Simulation summary

At the GGA-PBEsol level, rhombohedral CoNi (R3̄m, no. 166) (remark: without LO-TO splitting) shows a highest Γ-point phonon frequency of 297 cm⁻¹.
At the LAK level, rhombohedral ScAgSSe (R3m, no. 160) shows an electron effective mass of 0.78 mₑ.